DFT (PBEsol) predicts that NaCuTiF6 [P312] has a harmonic average of the effective mass of holes over crystal directions of 4.391 m0, a Hill shear modulus of 22.20 GPa, an isotropic Young's modulus in the Voigt–Reuss–Hill (VRH) scheme of 60.09 GPa, a maximum phonon frequency at Γ (simulation cell) of 532.8 cm⁻¹, a median optical transition energy of 1.519 eV and a ν_H of 0.353.

HSE06 hybrid DFT predicts that the (111) surface of Hf3Si [Pm-3m] (4.9 Å film) has a calculated E_g of 0.0 eV.

r2SCAN meta-GGA gives a (11-20) film of Ag3Al (about 9 Å thick) (remark: doubtful) a vacuum work function of 4.3 eV.

rVV10 gives a sheet of Sn2S3Se [P-1] (1 layer) an ionisation energy of 6.6 eV.